At the DFT (r2SCAN) level, the C(O) defect in monoclinic HfO2 (on O bonded to 4 Hf at 2.20 Å on average, magnetization 1 μB per cell at charge +1 and 0 μB per cell at charge 0, not the lowest-energy form at charge +1) (remark: one charge is never the lowest (negative U); the spin is unsure; the host also self-traps holes; such barriers missed their lab check, and real ones can be far lower) shows a ΔEb for hole capture, q = 0 (classical, from potential energy curves along the configuration coordinate) of 0.22 eV and a hole capture barrier from Marcus theory (initial charge state 0) of 0.20 eV.